First-principles data

formula	space group	case	functional	remark	result	lab value
trigonal KV₂I₆	#162	-	r²SCAN	-	bulk modulus K 14 GPa	-
CdHfO3	Pnma	-	r²SCAN	-	density 9.05 g/cm³; energy relative to competing phases 18 meV/atom; E_coh 5.96 eV/atom	-
trigonal Sc₂MoO₆	#150	-	r2SCANh, of the electrons alone, at long wavelengths	-	Δn 0.084; optical index n 2.235	-
orthorhombic LaCrSe₃	#62	(100) face	r2SCAN+rVV10	-	surface energy 0.9 J/m²	-
hexagonal MoCo₃	#187	(10-12) face	r²SCAN	-	surface energy 2.2 J/m²	-
orthorhombic Pb₃O₂Se	#63	-	r²SCAN	-	density 8.19 g/cm³; energy relative to competing phases 57 meV/atom; E_coh 3.78 eV/atom	-
hexagonal SmNbB₄	#191	-	r²SCAN	4f moments left out	magnetization M 0.0 μ_B/atom	-
HgTe	F-43m	(100) surface	r²SCAN	-	IP 5.1 eV	HgTe (F-43m): ionisation energy = 5.5 eV (photoelectric threshold)
trigonal Mg₂Al₂Se₄S	#164	-	vdW-DF3-opt2	-	ΔH_f -1.1 eV/atom	-
Y3MoO6	Ia-3	-	HSE	-	ΔH_f -3.2 eV/atom	-
orthorhombic Cu₆Ag	#71	(107) face	r²SCAN	-	surface energy 1.5 J/m²	-
tetragonal TlSe	I4/mcm	-	G0W0 from r2SCAN (with r2SCAN's spin-orbit coupling added)	-	theoretical lowest direct energy gap at the G0W0 level including spin–orbit interaction 1.21 eV; theoretical G0W0+SOC direct–fundamental gap difference 0.52 eV	-
monoclinic AgZnCl₃	#15	-	HSE	-	theoretical E_g^dir 3.81 eV; theoretical fundamental gap including spin–orbit effects 3.74 eV	-
orthorhombic LaPdSn	#62	(101) face	r²SCAN	-	surface energy 0.8 J/m²	-
monoclinic KScGe₂O₆	#15	wavelength: 589	HSE06 with independent particles, at 589 nm	-	sub-direct-gap refractive index at 589 nm calculated with the HSE06 hybrid functional 1.75; optical birefringence at λ = 589 nm calculated from HSE06 bands (provided ħω is below the direct bandgap) 0.046	-
tetragonal BeAu₂GeSe₄	#82	-	r²SCAN	-	magnetization M 0.0 μ_B/atom	-
cubic Mn₂GeO₄	#227	-	r2SCAN+U	-	theoretical E_g^dir 1.52 eV; theoretical fundamental gap including spin–orbit effects 1.52 eV	-
hexagonal BaZn(BO₃)F	#174	-	r2SCAN+rVV10	-	shear modulus μ 32 GPa; Young modulus 88 GPa	-
orthorhombic Y₂Te₃	#70	-	Boltzmann equation in r2SCAN+rVV10	-	ratio of coherence conductivity κ_c to total lattice thermal conductivity κ_L at 300 K (BTE with the r2SCAN functional) 6.12 %; ratio of maximum to minimum directional lattice thermal conductivity at 300 K from the Boltzmann transport equation with the r2SCAN functional 1.13; minimum over directions of the lattice thermal conductivity κ_l at 300 K from r2SCAN Boltzmann transport 2.76 W/(m K); ⟨Γ/ω⟩ (phonon BTE, r2SCAN, 300 K) 0.98 %; average κ_lat (r2SCAN+vdW, 300 K) 2.9 W/(m K)	-
tetragonal MgPt₅Be₄	#123	-	r²SCAN	-	bulk modulus K 203 GPa	-
tetragonal CaMnPF	#129	-	HSE	-	theoretical energy band gap 1.6 eV	-
hexagonal Sc₂(SeO₃)₃	#176	-	DD-r2SCANH with spin-orbit coupling	-	theoretical energy band gap 7.3 eV	-
Y3Hf2N4	C2/m	-	r²SCAN	-	magnetization M 0.0 μ_B/atom	-
rhombohedral Pb₄As₃	#166	-	the Boltzmann equation for a metal (on r2SCAN's electron-phonon coupling, with PBEsol's spin-orbit correction)	-	electron MFP at 300 K (r²SCAN, incl. SOC correction if any) 5.2 nm; phonon-limited electrical resistivity at 300 K 50.81 micro-ohm cm; ρ(300 K) for 8 nm × 8 nm wire (r2SCAN, SOC-corrected where applicable) 63.3 micro-ohm cm; τ_Drude (300 K, r2SCAN, SOC-corrected where applicable) 6.9 fs; ρ_max/ρ_min over directions (r2SCAN, SOC-corrected where applicable) 2.11; lowest principal value of ρ_e-ph at 300 K from r2SCAN with any correction for spin-orbit interaction 41.90 micro-ohm cm	-